PBEsol gives YInGaSb3 in C2/m a formation energy of -0.3 eV/atom.